Simulation summary

[r²SCAN] ordered Ni4Zn2.5Hg0.5Ge [Cmmm, No. 65]: average distance from Hg to its 12 nearest neighbors = 2.660 Å
[r²SCAN] In3Se (11-20) surface [R-3m, No. 166], slab thickness = 7.8 Å: workfunction = 3.95 eV
[GGA-PBEsol] TaWSi [Pnma, No. 62], neutral Ta-on-Si antisite, supercell size: 24 atoms: DOS within ~0.4 eV of EF = 0.564 states/eV per atom
[SCAN] K2O6IBr [R3m]: electron band mass = 0.52 m0